In2AlAs3 in I-4m2 was studied in PBE, where its lattice constant a equals 4.263 Å and its lattice constant c equals 18.09 Å. Within PBE, Ga3SbS4 in I4/mmm is found to have a density of states within about 0.4 eV of the Fermi level of 0.394 states/eV per atom.